Computed values

Formula & Space group & Case & Theory & Remark & Isotropic ⁶⁹Ga hyperfine coupling a [MHz] & Axial ⁶⁹Ga hyperfine coupling b (A∥ = a + 2b) [MHz] \\
\hline
monoclinic gallium sesquioxide & - & indium substitutional on gallium neighboring a magnesium substitutional on gallium, charge 0, spin 1/2, on the Ga site with 6 O at a mean 2.00 Å and the Ga site with 6 O at a mean 2.00 Å, about C1 symmetry, nucleus: Ga with 4 O at 1.81 to 1.91 Å, 1.91 Å from the atom with the most spin & HSE06 & the isotropic part lacks core polarization & -77.6 & 2.22 \\
wurtzite GaN & P63mc & Ca on Ga's site next to Zn on Ga's site, charge -1, spin 1/2, about Cs symmetry, nucleus: Ga with 4 N at 1.92 to 1.94 Å, 1.92 Å from the atom with the most spin, mean of 2 alike & r²SCAN on HSE06 geometries & the isotropic part lacks core polarization; in a test radical the isotropic part was over 25% off the all-electron value & -91.8 & 1.52 \\